Within transition-state theory on optB88-vdW//r2SCAN+rVV10, PCl3 adsorbed on dried amorphous SiO2 surface exposing strained Si sites (free OH density 1.4 nm⁻²) (surface cell area 1.45 nm², p = 10 Pa) (remark: not checked against measurements; one patch of a glass that a learned potential made; the slab has a lower form) is found to have a log10 of the equilibrium site occupancy (fraction of sites) by the intact molecule at 250 °C, neglecting reactions of -5.5.
Bis(2,4-dimethylpentadienyl)ruthenium adsorbed on a full inhibitor layer of acetic acid (bound by AcOH + NH2* → C2H3O2* + NH3; 4.3 per nm²) on amorphous Si3N4 with 4.3 NH2 and 4.3 NH per nm² (1.16 nm² cell, gas at 10 Pa) was studied in transition-state theory on rev-vdW-DF2//r2SCAN+rVV10 (remark: not checked against measurements; one patch of a glass that a learned potential made; the slab has a lower form; with estimated vibrations), where its log10 of the equilibrium site occupancy (fraction of sites) by the intact molecule at 250 °C, neglecting reactions equals -9.5.
Within transition-state theory on rev-vdW-DF2//r2SCAN+rVV10, tricarbonyl(trimethylenemethane)ruthenium adsorbed on a full inhibitor layer of methanesulfonic acid (bound by MeSO3H → CH3SO3* + ½ H2; 5.7 per nm²), less one molecule per cell, on clean Ru(0001) surface (surface cell area 1.57 nm², p = 10 Pa) (remark: not checked against measurements; with estimated vibrations) is found to have a log10 of the equilibrium site occupancy (fraction of sites) by the intact molecule at 250 °C, neglecting reactions of -9.2.
Dichlorobis(cyclopentadienyl)hafnium adsorbed on a full inhibitor layer of (dimethylamino)trimethylsilane (bound by SiMe3(NMe2) → SiC5H14N* + ½ H2; 2.0 per nm²), less one molecule per cell, on clean W(110) surface (surface cell area 1.48 nm², p = 10 Pa) was studied in transition-state theory on optB88-vdW//r2SCAN+rVV10 (remark: not checked against measurements; with estimated vibrations), where its log10 of the equilibrium site occupancy (fraction of sites) by the intact molecule at 250 °C, neglecting reactions equals 0.0.
Trichloro(cyclopentadienyl)hafnium adsorbed on amorphous HfO2 with 6.7 OH per nm² (1.19 nm² cell, gas at 10 Pa) was studied in transition-state theory on ωB97M-V//r2SCAN+rVV10 (remark: not checked against measurements; one patch of a glass that a learned potential made), where its log10 of the equilibrium site occupancy (fraction of sites) by the intact molecule at 250 °C, neglecting reactions equals 0.0.
Within transition-state theory on optB88-vdW//r2SCAN+rVV10, (2,4-dimethylpentadienyl)(ethylcyclopentadienyl)ruthenium adsorbed on a full inhibitor layer of trimethoxy(propyl)silane (bound by Si(nPr)(OMe)3 → SiC5H13O2* + CH3O*; 1.7 per nm²) on clean TiN(100) surface (surface cell area 1.78 nm², p = 10 Pa) (remark: not checked against measurements; its electronic state is in doubt; with estimated vibrations) is found to have a log10 of the equilibrium site occupancy (fraction of sites) by the intact molecule at 250 °C, neglecting reactions of -8.0.
Within transition-state theory on r2SCAN+rVV10, MoO2Cl2 adsorbed on a full inhibitor layer of (dimethylamino)trimethylsilane (bound by SiMe3(NMe2) → SiC5H14N* + ½ H2; 2.0 per nm²) on clean Mo(110) surface (surface cell area 1.54 nm², p = 10 Pa) (remark: not checked against measurements; with estimated vibrations) is found to have a log10 of the equilibrium site occupancy (fraction of sites) by the intact molecule at 400 °C, neglecting reactions of -0.4.
Mo(CO)6 adsorbed on a full inhibitor layer of 2,2,6,6-tetramethyl-3,5-heptanedione (enol) (bound by Hthd + OH* → C11H19O2* + H2O; 1.8 per nm²) on a-Al2O3 (7.2 OH/nm²) (surface cell area 1.11 nm², p = 10 Pa) was studied in transition-state theory on optB88-vdW//r2SCAN+rVV10 (remark: not checked against measurements; one patch of a glass that a learned potential made; the slab has a lower form; with estimated vibrations), where its log10 of the equilibrium site occupancy (fraction of sites) by the intact molecule at 250 °C, neglecting reactions equals -8.1.